First-principles data

Ge(001)-(2×1) with all other surface sites capped by H, reaction Si2H6(g) → Si2H5* + H* (dissociative adsorption) at the two atoms of one dimer (bare Ge and bare Ge), surface cell area 2.56 nm² by r2SCAN+rVV10 → Si-Ge distance at the transition state (a bond that the reaction forms) 2.83 Å, H-Ge distance at the transition state (a bond that the reaction forms) 1.68 Å, Si-H distance at the transition state (a bond that the reaction breaks) 1.74 Å, lower bound on the transition state's imaginary frequency 196 cm-1